{"formula": "Ag2ZnCl4", "sg": "Ama2", "xc": "DFT (PBEsol)", "mean electron mass [electron masses]": 0.38}
{"formula": "ScIn2AlN4", "sg": "P4/mmm", "xc": "DFT (PBEsol)", "mean electron mass [electron masses]": 0.15}
{"formula": "Kr", "sg": "Fm-3m", "case": "at 8 GPa", "xc": "DFT-LDA", "remark": "doubtful", "mean electron mass [electron masses]": 0.31, "experiment": "Kr (solid, Fm-3m) at ambient pressure: electron mass 0.5 m_e (from Wannier series of methyl iodide impurity, impurity absorption spectra)"}
{"formula": "Sr2TeSeV4O16", "sg": "C2/m", "case": "+0.5% uniaxial strain along [100]", "xc": "DFT (PBEsol)", "mean electron mass [electron masses]": 1.15}
{"formula": "vacancy-ordered double perovskite Rb2SeBr6", "sg": "Fm-3m", "case": "at 2 GPa", "xc": "r2SCAN meta-GGA", "mean electron mass [electron masses]": 0.31}
{"formula": "kyanite (Al2SiO5)", "sg": "P-1", "xc": "DFT (PBEsol)", "mean electron mass [electron masses]": 0.40}
{"formula": "Rb3AlF6", "sg": "I4/mmm", "case": "on the lattice of Cs3AlF6", "xc": "r2SCAN meta-GGA", "mean electron mass [electron masses]": 0.54}
{"formula": "Al5As4Bi", "sg": "I-4", "xc": "HLE16", "mean electron mass [electron masses]": 0.10}
{"formula": "CaGe2S3", "sg": "I4/mmm", "xc": "WC", "mean electron mass [electron masses]": 0.15}
{"formula": "SrO", "sg": "Pm-3m", "xc": "r2SCAN meta-GGA", "mean electron mass [electron masses]": 0.51, "experiment": "SrO (Fm-3m): electron mass 0.77 m_e (polaron, Hall mobility)"}
{"formula": "ScHI2", "sg": "R3m", "case": "+1.5% shear strain between [1-100] and [0001]", "xc": "optB88-vdW", "remark": "doubtful", "mean electron mass [electron masses]": 1.10}
{"formula": "Mg2ZnO3", "sg": "I4/mmm", "case": "+1% biaxial strain in the (100) plane", "xc": "DFT (PBEsol)", "mean electron mass [electron masses]": 0.28}
{"formula": "Hg2Be3Se5", "sg": "R3m", "xc": "r2SCAN meta-GGA", "mean electron mass [electron masses]": 0.09}
{"formula": "ordered Sn0.5Ge0.5Se", "sg": "Pmn21", "case": "+1% uniaxial strain along [100], other dimensions held", "xc": "rev-vdW-DF2", "remark": "doubtful", "mean electron mass [electron masses]": 0.24}
{"formula": "paraelectric thiourea (CH4N2S)", "case": "at 4 GPa", "xc": "rVV10", "mean electron mass [electron masses]": 1.29}
{"formula": "Sr2AsBr", "sg": "R-3m", "case": "on the lattice of Sr2AsCl", "xc": "HISS", "mean electron mass [electron masses]": 0.40}
{"formula": "Hg3PI3", "sg": "Pm", "xc": "DFT-LDA", "mean electron mass [electron masses]": 0.10}
{"formula": "LaFAt2", "sg": "R3m", "xc": "r2SCAN+D3(BJ)", "mean electron mass [electron masses]": 1.08}
{"formula": "C9H7P3", "sg": "P-1", "case": "+2% biaxial strain in the (001) plane", "xc": "rVV10", "remark": "doubtful", "mean electron mass [electron masses]": 1.92}
{"formula": "hexagonal SrNiO3", "sg": "P63/mmc", "case": "+1.6% biaxial strain in the (11-20) plane", "xc": "AM05", "remark": "doubtful", "mean electron mass [electron masses]": 1.28}
{"formula": "MnBr2 (manganese(II) bromide)", "sg": "C2/m", "xc": "r2SCAN+D3(BJ)", "remark": "doubtful", "mean electron mass [electron masses]": 1.70}
{"formula": "BeAs2", "sg": "C2/c", "case": "+1.6% biaxial strain in the (001) plane, other dimensions held", "xc": "LAK", "mean electron mass [electron masses]": 0.25}
{"formula": "Na2LiCa6N3S3", "sg": "C2/m", "xc": "r2SCAN meta-GGA", "mean electron mass [electron masses]": 0.49}
{"formula": "Ta2O5 (tantalum pentoxide)", "sg": "P-1", "case": "on the lattice of V2O5", "xc": "HSE06+D3(BJ)", "remark": "doubtful", "mean electron mass [electron masses]": 1.65}
{"formula": "GaSF", "sg": "P3m1", "case": "at 1 GPa", "xc": "vdW-DF2", "mean electron mass [electron masses]": 0.27}
{"formula": "LiAuBr2", "sg": "R-3m", "xc": "HSE06 hybrid DFT", "mean electron mass [electron masses]": 0.42}
{"formula": "CaB2S4", "sg": "I4/m", "xc": "DFT (PBEsol)", "mean electron mass [electron masses]": 0.50}
{"formula": "LaBiO3", "sg": "C2/m", "xc": "WC", "mean electron mass [electron masses]": 1.75}
{"formula": "AgIn2F7", "sg": "R-3m", "xc": "DFT (PBEsol)", "mean electron mass [electron masses]": 0.39}
{"formula": "Mg3S2Se", "sg": "R3m", "xc": "r2SCAN+SOC", "mean electron mass [electron masses]": 0.26}
{"formula": "LiAg2NbSe4", "sg": "P-42m", "xc": "MS-B86bl", "mean electron mass [electron masses]": 1.28}
{"formula": "CsLuCl2Br2", "sg": "R3m", "case": "at 0.5 GPa", "xc": "r2SCAN meta-GGA", "remark": "doubtful", "mean electron mass [electron masses]": 1.72}